Simulation summary

We ran r2SCAN+rVV10 on the etch step *ZnF + *O + HF(g) + H2O(g) → *ZnF-F + *O-H + H2O(g), where F is shared with Zn and Zn (HF splitting its H-F bond over ZnF and O, with H2O as the proton's relay) on fluorinated ZnO(0001) (wurtzite) with a bridging-F coverage of 5.6 nm⁻² (1.08 nm² cell, site where one oxygen atom initially has bonds of 1.94, 2.01, 2.04 and 2.05 Å to zinc) (remark: the polar slab has an unscreened field; the saddle covers only a later part of the step) and found that its vibrational zero-point correction to ΔE‡ with respect to the pre-reaction adsorption complex is -0.10 eV and its change in zero-point energy from the separated reactants to the transition state is 0.09 eV.

When a free-standing 1.16 nm thick (0001) film of Ti in P63/mmc (5 atomic layers, 300 K, current along [11-20]) is calculated with PBEsol on rescaled r2SCAN geometries (remark: not checked against measurements; functionals differ widely on its moments), the Sharvin conductance per unit width is 14.3 G₀/nm, the G_ballistic/A is 0.966 ×10¹⁵ S/m², the bulk-normalized ballistic conductance per area is 1.48 and the electrical conductivity normalized to the bulk value for the same constant relaxation time is 1.33.

When Mn on the Ni site at the Σ11 (113)[1-10] symmetric tilt grain boundary in fluorite NiSi₂ (1 solute atom per 0.72 nm²) is calculated with r²SCAN (remark: not checked against measurements; the cut leaves faces that lie above the crystal's plain ones), the solute-induced change in the work of separation per solute atom in the Rice-Wang model, solute staying where cleavage leaves it (negative = embrittling) is 0.24 eV, the ΔW_sep (solute at its as-cleaved surface site) is 0.05 J m⁻² and the free surface segregation energy E_seg (bulk NiSi₂ substitutional reference, solute not moved from its as-cleaved site, exothermic negative) is 0.87 eV.

We ran B3LYP-D4/C-PCM with no outer waters on the neutral complex [Pt(NH₃)₂(OH)₄] in water (octahedral, spin multiplicity 1) and found that its highest normal-mode frequency (harmonic) is 3780 cm-1.